rev-vdW-DF2 gives Ru(dmpd) adsorbed on Ru(0001) (dmpd: 2,4-dimethylpentadienyl) a shortest bond from adsorbate Ru to surface Ru of 2.30 Å, a shortest bond from adsorbate C to surface Ru of 2.23 Å, a longest Ru-C bond length within the adsorbate of 2.22 Å, a longest C-C bond length within the adsorbate of 1.51 Å and a C-H bond length within the adsorbate of 1.14 Å.